Computed values

interface of Al$_{0.5625}$Ga$_{0.4375}$As$_{0.0625}$Sb$_{0.9375}$ with GaSb$_{0.8125}$As$_{0.1875}$ grown on InAs(001) by HSE06 with spin–orbit coupling → E$_c$(GaSb0.8125As0.1875) - E$_c$(Al0.5625Ga0.4375As0.0625Sb0.9375) -0.612 eV, E$_v$(Al0.5625Ga0.4375As0.0625Sb0.9375) - E$_v$(GaSb0.8125As0.1875) -0.223 eV, calculated band gap E$_g$ of Al$_{0.5625}$Ga$_{0.4375}$As$_{0.0625}$Sb$_{0.9375}$ 1.256 eV, calculated band gap E$_g$ of GaSb0.8125As0.1875 0.422 eV
interface of Ga0.125Al0.875As with In0.5625Ga0.4375As0.5625P0.4375 grown on Ga0.125Al0.875As(001) by HSE06 with spin–orbit coupling → E$_c$(In0.5625Ga0.4375As0.5625P0.4375) - E$_c$(Ga0.125Al0.875As) -0.390 eV, E$_v$(Ga0.125Al0.875As) - E$_v$(In0.5625Ga0.4375As0.5625P0.4375) -0.449 eV, calculated band gap E$_g$ of Ga0.125Al0.875As 1.985 eV, calculated band gap E$_g$ of In$_{0.5625}$Ga$_{0.4375}$As$_{0.5625}$P$_{0.4375}$ 1.146 eV
interface of ZnS$_{0.25}$Se$_{0.25}$Te$_{0.5}$ with Hg$_{0.3125}$Mg$_{0.6875}$S$_{0.875}$Te$_{0.125}$ grown on Zn$_{0.125}$Cd$_{0.875}$S(001) by HSE06 with spin–orbit coupling → E$_c$(Hg$_{0.3125}$Mg$_{0.6875}$S$_{0.875}$Te$_{0.125}$) - E$_c$(ZnS$_{0.25}$Se$_{0.25}$Te$_{0.5}$) -0.773 eV, E$_v$(ZnS$_{0.25}$Se$_{0.25}$Te$_{0.5}$) - E$_v$(Hg$_{0.3125}$Mg$_{0.6875}$S$_{0.875}$Te$_{0.125}$) 0.806 eV, calculated band gap E$_g$ of ZnS$_{0.25}$Se$_{0.25}$Te$_{0.5}$ 2.059 eV, calculated band gap E$_g$ of Hg$_{0.3125}$Mg$_{0.6875}$S$_{0.875}$Te$_{0.125}$ 2.092 eV
interface of Al$_{0.9375}$Ga$_{0.0625}$P$_{0.4375}$Sb$_{0.5625}$ with Cd$_{0.5}$Mg$_{0.5}$S$_{0.9375}$Te$_{0.0625}$ grown on InP(110) by HSE06 with spin–orbit coupling (remark: this method failed a lab check: barrier for electrons) → E$_c$(Cd$_{0.5}$Mg$_{0.5}$S$_{0.9375}$Te$_{0.0625}$) - E$_c$(Al$_{0.9375}$Ga$_{0.0625}$P$_{0.4375}$Sb$_{0.5625}$) -0.456 eV
interface of Ge with Ge$_{0.46875}$Si$_{0.53125}$ grown on Si(001) by HSE06 with spin–orbit coupling → E$_c$(Ge0.46875Si0.53125) - E$_c$(Ge) -0.229 eV, E$_v$(Ge) - E$_v$(Ge0.46875Si0.53125) 0.573 eV, calculated band gap E$_g$ of Ge 0.455 eV, calculated band gap E$_g$ of Ge0.46875Si0.53125 0.799 eV
interface of Al$_{0.8125}$In$_{0.1875}$Sb with GaSb grown on InAs$_{0.625}$Sb$_{0.375}$(001) by HSE06 with spin–orbit coupling → E$_c$(GaSb) - E$_c$(Al0.8125In0.1875Sb) -0.711 eV, E$_v$(Al0.8125In0.1875Sb) - E$_v$(GaSb) -0.470 eV, calculated band gap E$_g$ of Al0.8125In0.1875Sb 1.449 eV, calculated band gap E$_g$ of GaSb 0.268 eV
interface of MgSe with ZnTe$_{0.8125}$S$_{0.1875}$ grown on InP(001) by HSE06 with spin–orbit coupling → E$_c$(ZnTe0.8125S0.1875) - E$_c$(MgSe) 0.060 eV, E$_v$(MgSe) - E$_v$(ZnTe0.8125S0.1875) -1.715 eV, calculated band gap E$_g$ of MgSe 3.524 eV, calculated band gap E$_g$ of ZnTe0.8125S0.1875 1.869 eV
interface of Ag0.5Na0.5NbO3 with NaTaO3 grown on Ag0.5Na0.5NbO3(001) by a dielectric-dependent hybrid with spin–orbit coupling (remark: this method failed a lab check: barrier for electrons) → E$_c$(NaTaO3) - E$_c$(Ag0.5Na0.5NbO3) 0.908 eV
interface of Ga$_{0.125}$In$_{0.875}$P with Al$_{0.3125}$In$_{0.6875}$As grown on InP(001) by HSE06 with spin–orbit coupling → E$_c$(Al0.3125In0.6875As) - E$_c$(Ga0.125In0.875P) -0.048 eV, E$_v$(Ga0.125In0.875P) - E$_v$(Al0.3125In0.6875As) -0.294 eV, calculated band gap E$_g$ of Ga0.125In0.875P 1.345 eV, calculated band gap E$_g$ of Al0.3125In0.6875As 1.003 eV
Cd0.6875Mg0.3125S/Ge0.90625Sn0.09375 on Ge0.90625Sn0.09375(110) by HSE06 with spin–orbit coupling (remark: this method failed a lab check: barrier for electrons) → E$_c$(Ge$_{0.90625}$Sn$_{0.09375}$) - E$_c$(Cd$_{0.6875}$Mg$_{0.3125}$S) -0.015 eV
interface of Ba$_{0.5}$Sr$_{0.5}$Zr$_{0.5}$Sn$_{0.5}$O$_3$ with LaLuO$_3$ grown on Ba$_{0.5}$Sr$_{0.5}$Zr$_{0.5}$Sn$_{0.5}$O$_3$(001) by a dielectric-dependent hybrid with spin–orbit coupling (remark: this method failed a lab check: barrier for electrons) → E$_c$(LaLuO$_3$) - E$_c$(Ba$_{0.5}$Sr$_{0.5}$Zr$_{0.5}$Sn$_{0.5}$O$_3$) 0.933 eV
interface of PbZrO$_3$ with Pb$_{0.5}$Sr$_{0.5}$ZrO$_3$ grown on Ba$_{0.5}$Pb$_{0.5}$Zr$_{0.5}$Sn$_{0.5}$O$_3$(001) by a dielectric-dependent hybrid with spin–orbit coupling (remark: this method failed a lab check: barrier for electrons) → E$_c$(Pb0.5Sr0.5ZrO3) - E$_c$(PbZrO3) 0.876 eV